Calculated properties

Within r2SCAN+rVV10, C₄H₆CdO₆ (P1̄, No. 2) is found to have a ratio of bulk modulus to shear modulus of 2.32, a longitudinal wave speed cL of 4.39 km/s, a vt of 2.29 km/s, an average acoustic velocity of 2.57 km/s, a θD of 359 K and a minimum lattice thermal conductivity of 1.1 W/mK.
Sc₃Ni₃In (Cmcm, No. 63) was studied in DFT-r2SCAN, where its ρλ figure of merit along the worst transport axis equals 35.7 ×10⁻¹⁶ Ω m².
Within r2SCAN+U shifted to the HSE06 gap, KBa2UO5 (Immm) is found to have a zero-frequency electronic refractive index of 1.89, an electronic contribution to the dielectric constant of 3.57, a RI at 589 nm of 1.93, a double refraction at long wavelengths of 0.074, a Δn at 589 nm of 0.081 and an Abbe value of 31.
Ac₂MgFeO₆ (C2/m, No. 12) was studied in r2SCAN+U shifted to the HSE06 gap, where its zero-frequency electronic refractive index equals 2.33, its electronic contribution to the dielectric constant equals 5.45, its RI at 589 nm equals 2.57, its double refraction at long wavelengths equals 0.197, its Δn at 589 nm equals 1.160 and its photon energy hν at the 1 per micron onset of direct absorption equals 1.76 eV.